crystal  symmetry  method  log moment slope with log volume  hydrostatic bulk modulus [GPa]
CoIrPt<sub>2</sub>  R3m, no. 160  r²SCAN  1.17  267
SrCaNi<sub>3</sub>  P3m1, no. 156  r2SCAN+rVV10  2.02  39.0
trirutile-type LiV<sub>2</sub>F<sub>6</sub>  -  r2SCAN+U  0.03  88.7
Sc4Fe3Ga16  P4/mmm  r²SCAN  1.54  93.8
Fe<sub>2</sub>Al<sub>3</sub>Si  Fd-3m, no. 227  r²SCAN  4.24  134
full-Heusler Co<sub>2</sub>VSi  -  r²SCAN  0.22  241
Sc<sub>3</sub>Te<sub>4</sub>  C2/m, no. 12  r2SCAN+rVV10  5.17  49.6
Co<sub>6</sub>AlGe  P4/mmm, no. 123  r²SCAN  0.90  164
Y4RhGa3  Pmm2  r²SCAN  -1.91  75.1
Fe<sub>3</sub>Te<sub>4</sub>  R-3, no. 148  r²SCAN  0.38  34.5
Ni<sub>2</sub>AlO<sub>4</sub>  Fd-3m, no. 227  r2SCAN+U  0.56  208
Ta<sub>4</sub>FeP  P4/mcc, no. 124  r²SCAN  2.52  229
ZrVFe4  F-43m  r²SCAN  1.06  139
Ca<sub>2</sub>BiIrO<sub>6</sub>  P2<sub>1</sub>/c, no. 14  r²SCAN  1.02  134
BaAlF<sub>6</sub>  R-3m, no. 166  r²SCAN  0.07  61.3
NiPdPt  Cmcm, no. 63  r²SCAN  0.13  195
Ti<sub>4</sub>Fe<sub>2</sub>In<sub>5</sub>  P2/m, no. 10  r²SCAN  2.83  92.2
Ti<sub>6</sub>Rh<sub>5</sub>Pt  Immm, no. 71  r²SCAN  1.62  205
NiV<sub>2</sub>Te<sub>6</sub>  C2/m, no. 12  r2SCAN+rVV10  1.90  30.7
Sc<sub>2</sub>TiInC  P4/mmm, no. 123  r²SCAN  5.98  117
Zr<sub>2</sub>Ni<sub>2</sub>Rh<sub>4</sub>B  I4/mmm, no. 139  r²SCAN  3.07  221
Ca2Co2GaC  Immm  r²SCAN  1.70  74.1
Ti<sub>4</sub>VRu<sub>3</sub>  Pmmm, no. 47  r²SCAN  1.64  194
Y<sub>13</sub>Mg<sub>2</sub>  P-1, no. 2  r²SCAN  1.07  39.8
chromium(III) telluride  P-31c, no. 163  r²SCAN  0.51  43.5
Sc4FeRu3  I4/mmm  r²SCAN  1.13  131
Ti<sub>3</sub>CuZn<sub>12</sub>  P4/mmm, no. 123  r²SCAN  11.5  112
D019 NbCo<sub>3</sub>  -  r²SCAN  3.20  192
MnFe<sub>14</sub>Si  Cmmm, no. 65  r²SCAN  0.79  157
Ba<sub>2</sub>Ni<sub>2</sub>Sb<sub>2</sub>N  C2/m, no. 12  r²SCAN  3.32  49.9
HfV<sub>6</sub>P<sub>4</sub>  P-6m2, no. 187  r²SCAN  6.35  184
Co<sub>3</sub>Pt<sub>5</sub>  P4/mmm, no. 123  r²SCAN  0.22  235